Crystal & Method & Remark & Thermochemical reaction threshold ΔE(0 K) [eV] \\
\hline
the gas-phase ion-pair formation e⁻ + ScCl3(PH3) → ScCl3⁻ + PH3⁺ + e⁻ & r2SCAN-D4//ωB97X-D3(BJ) & not checked against measurements & 8.75 \\
the gas-phase ion-pair formation e⁻ + CoEt(CO)3 → Co(CO)3⁻ + C2H5⁺ + e⁻ & ωB97M-V//ωB97X-D3(BJ) & not checked against measurements; the double hybrid and the other functionals disagree & 8.40 \\